Simulation summary

r²SCAN predicts that BaCaAgAu in Amm2 has a 5d-projected local density of states at the Fermi level per eV per barium atom of 0.99, a 3d-projected local density of states at the Fermi level per eV per calcium atom of 0.50, a 4d-projected local density of states at the Fermi level per eV per silver atom of 0.029 and a 5d-projected local density of states at the Fermi level per eV per gold atom of 0.039.